## Pd2B [C2/m], on the lattice of Ni2B
r2SCAN meta-GGA results
average DOS within approximately ±0.2 eV of the Fermi level: 0.216 states/eV per atom
ħω_p (directional average): 6.434 eV
product of resistivity and electron mean free path, averaged over directions: 10.09 10⁻¹⁶ Ω m²

## trigonal WTaSe3Te [#156]
HSE06+D3(BJ) results
average DOS within approximately ±0.2 eV of the Fermi level: 0.431 states/eV per atom

## MgCdHg2Se4 [I-42m]
PBE0 results
calculated E_gap: 1.69 eV

## tetragonal Rb2SeBr4 [#139]
HSE06 hybrid DFT results
volume: 39.9 Å³/atom

## CaSnSe2 [R-3m]
GLLB-SC results
directionally averaged hole effective mass (harmonic mean): 0.333 m_e

## orthorhombic Zn3HgSe3Te [#25]
r2SCAN meta-GGA results
volume: 25.8 Å³/atom

## tetragonal Zn3Pt [#139]
r2SCAN meta-GGA results
ab-plane ρ × λ: 9.997 10⁻¹⁶ Ω m²
bulk resistivity × MFP, c direction: 17.09 10⁻¹⁶ Ω m²

## hexagonal InMg3 [#194], keeping the Ti3In lattice
vdW-DF-cx results
average DOS within approximately ±0.2 eV of the Fermi level: 0.397 states/eV per atom